| formula | symmetry | method | result |
|---|---|---|---|
| Ca3PdAu2Sn3 | P-62m | DFT-r2SCAN | mean Bader charge (Ca) 1.40 e; mean Bader charge (Pd) -1.00 e; mean Bader charge (Au) -1.39 e; mean Bader charge (Sn) -0.14 e |
| Co2Sc3Ge4 | #12 | DFT-r2SCAN | mean Bader charge (Sc) 1.54 e; mean Bader charge (Co) -0.44 e; mean Bader charge (Ge) -0.93 e |